Calculated properties

SnGeC4Si2 in I-4 by DFT (r2SCAN) => cell volume per atom 12.0 A^3/atom
VO2 in Cmcm, (010) surface, 10.4 Å film by HSEsol => calculated bandgap energy 0.55 eV [measured: bulk VO2 (monoclinic): band gap = 0.7 eV (semiconducting phase below 67 C)]
Au2InGa2 in P63/mmc, neutral Ga-on-In antisite, 30-atom cell, from the pure elements by DFT (r2SCAN) => defect formation enthalpy ΔH_f 0.26 eV
TaWMoSi₆ in I4mm, no. 107, neutral vacant Si site (next to 4 Mo, 5 Si and 1 W), 36-atom cell by r2SCAN-L => density of states N(E) averaged over approximately E_F ± 0.4 eV 0.321 states/eV per atom
CaCu3O4 in Cmmm by DFT-LDA (remark: doubtful: it includes the strain energy of another functional's geometry) => heat of formation -1.41 eV/atom
Cs₂MgPb in Cmcm, no. 63, neutral interstitial He atom, 32-atom cell by hybrid DFT (HSE06) => maximum change in position of a host atom 0.063 Å
LaCu₂Ag₂Si₂ in P2/m, no. 10 by OFR2 => density of states N(E) averaged over approximately E_F ± 0.4 eV 0.344 states/eV per atom
alpha-quartz germanium dioxide, (101̄1) surface plane, 6.9 Å film by AM05 => E_vac − E_CBM 5.70 eV
Zr₂Co₂Al in P4/mbm, no. 127, neutral Co on the Al site, 30-atom cell by DFT (r2SCAN) => avg. 1NN radial relaxation around the defect (+ outward, − inward) -0.020 Å, maximum change in position of a host atom 0.106 Å
LaRuSn in C2/m, no. 12, (001) surface plane, 14.9 Å film by DFT (PBEsol) => specific surface energy 0.90 J/m^2
La2Cr2CSi2 in I4/mmm by OFR2 => density of states N(E) averaged over approximately E_F ± 0.4 eV 0.821 states/eV per atom
ordered Ga₀.₇₅Al₀.₂₅Se₀.₆₂₅S₀.₃₇₅ in P3m1, no. 156, P dopant on a S site (site 2 of 3), 1 in 9 by DFT (r2SCAN) (remark: doubtful: it includes the strain energy of another functional's geometry) => substitutional energy 1.87 eV
ordered Ta₀.₅Nb₀.₅P in C2, no. 5, Ti dopant on a Ta site (site 2 of 2), 11.1% Ti by hybrid DFT (HSE06) => calculated highest occupied to lowest unoccupied eigenvalue gap 0.000 eV
Ag2Cu7Al3 in Imm2, (010) surface, 16.6 Å film by r2SCAN+D3(BJ)-ATM => calculated bandgap energy 0.00 eV
Sc₈InS₄ in I4/m, no. 87 by DFT (PBEsol) (remark: without LO-TO splitting) => highest-frequency Γ mode without LO–TO splitting 410 cm⁻¹
RuCoPbO₆ in P312, no. 149 by DFT (PBEsol) => density of states N(E) averaged over approximately E_F ± 0.2 eV 0.413 states/eV per atom, spin polarization near E_F 44.57 %, Voigt–Reuss–Hill shear modulus 51.53 GPa, Hill-averaged Young's modulus 129.9 GPa, C11 236.9 GPa, C12 107.8 GPa
PdNiGe in P4/nmm, no. 129, Mn dopant on a Ge site, 1 in 8 by DFT (PBEsol) => a 3.568 Å, lattice parameter c 6.271 Å, mean distance between the dopant and its 9 nearest neighbours 2.529 Å, ΔV_atom/V_atom 0.112 %
Fe₃Ni₄ in Immm, no. 71 by DFT (r2SCAN) => net magnetization 1.64 μ_B/atom
Sr₃RhN₃ in P6₃/m, no. 176, neutral vacant N site, 28-atom cell, from the pure elements by DFT (r2SCAN) => defect formation enthalpy ΔH_f 1.24 eV
U₂N₂Te in I4/mmm, no. 139, (101) surface plane, 11.0 Å film by DFT (PBEsol) => average nearest-neighbor distance 2.369 Å, slab thickness d between the centres of the outermost atoms 9.420 Å, shortest nearest-neighbor distance 2.088 Å
CoPt2Cu in R3m by PET-OMat-S (machine-learned potential) => lowest zone-center optical phonon frequency (negative if imaginary) 52.34 cm⁻¹
TiGaF₆ in R3̄, no. 148, Sn dopant on a Ti site, 1 in 4 by DFT-LDA => density of states N(E) averaged over approximately E_F ± 0.4 eV 0.412 states/eV per atom, spin polarization near E_F 82.82 %, net μ_spin per cell 2 Bohr magnetons, largest on-site spin moment 0.596 Bohr magnetons
Ca₂PtAu in P4/mmm, no. 123 by HSE03 => calculated bandgap energy 0.00 eV
La₂GaSi₃ in Fmmm, no. 69 by r2SCAN+SOC => heat of formation -0.73 eV/atom
In₂Ga₂B₄AsP₇ in P1, no. 1 by r2SCANh => calculated bandgap energy 1.09 eV
ordered Ge₀.₄Si₀.₆ in C2/c, no. 15, (001) surface plane, 6.2 Å film, hydrogen-capped by DFT (r2SCAN) => calculated smallest direct gap 2.808 eV
SnGe5SSe5 in Pm by optB88-vdW => calculated maximum gap around the Fermi energy 0.207 eV, calculated highest occupied to lowest unoccupied eigenvalue gap 0.207 eV
NpS₂ in P4/nmm, no. 129 by PBEsol+SOC => density of states N(E) averaged over approximately E_F ± 0.4 eV 1.702 states/eV per atom, largest on-site spin moment 3.104 Bohr magnetons, largest orbital moment magnitude on any atom 2.696 Bohr magnetons
Ta3V2C5 in R-3m, neutral Ta vacancy (site 1 of 2), 40-atom cell by DFT (PBEsol) => density of states N(E) averaged over approximately E_F ± 0.4 eV 0.355 states/eV per atom
Y₃Pt₂Ni in P2₁/m, no. 11 by hybrid DFT (HSE06) => density of states N(E) averaged over approximately E_F ± 0.4 eV 0.515 states/eV per atom
c-zirconium(IV) nitride in I4̄3d, no. 220, Rh dopant on a Zr site, 8.33% Rh by PBEsol+DMFT => largest persistent d-electron local moment in the paramagnet 0.123 Bohr magnetons, highest instantaneous on-site magnetic moment of the d electrons 1.259 Bohr magnetons
YMoO3 in Pnma, (100) surface, 8.8 Å film by PBEsol+DMFT (remark: not the ground state) => calculated bandgap energy 0.96 eV